Computed values

Calculations on the reaction SiH(CH3)3* → SiH(CH3)2* + CH3* on Ir(111) precovered with 1.9 hfac per nm² (1.61 nm² cell, hfac: hexafluoroacetylacetonate) with optB88-vdW//rev-vdW-DF2 (remark: the same calculation in rev-vdW-DF2 missed its lab check on clean surfaces' barriers; the barrier may be too high, as the path starts above the reactants' lowest state; further bonds break past the saddle) yield a forward barrier E_a,fwd, referenced to the adsorbed reactant of 1.78 eV and a TS energy vs. gas-phase reactant of 1.08 eV.
With r²SCAN+rVV10//rev-vdW-DF2, we obtain for the reaction CH3OH* → CH3O* + H* on Ru(10-15) precovered with 0.6 cymene per nm² (1.69 nm² cell, cymene: p-cymene) (remark: the same calculation in rev-vdW-DF2 missed its lab check on clean surfaces' barriers; the search may have missed a lower arrangement of the layer) a forward barrier E_a,fwd, referenced to the adsorbed reactant of 0.60 eV and a reverse E_a relative to isolated adsorbed products of 1.71 eV.